Computed values

[r²SCAN+rVV10] O3-NaCoO2(10-11), no spin: specific surface energy = 1.84 J/m2
[DD-RSH-CAM, with the vacuum from r²SCAN+rVV10] trigonal Zn3WCl12(0001) (P-31m): IP (DD-RSH-CAM) = 9.32 eV, depth of the DD-RSH-CAM conduction band minimum below the vacuum level = 5.49 eV
[DFT (r2SCAN)] rhombohedral Hf2NS2 (R-3m): V/N = 17.7 Å³/atom
[PySCF (PBE-D3)] (CH3)2PH/Si(100) (Si–Si dimer site, strain ε = +2%): intact-molecule binding energy E_b = 1.58 eV, H-shift barrier = 0.545 eV, E_b (dissociated molecule) = 2.51 eV, E_tot(intact adsorbate) − E_tot(dissociated adsorbate) = 0.930 eV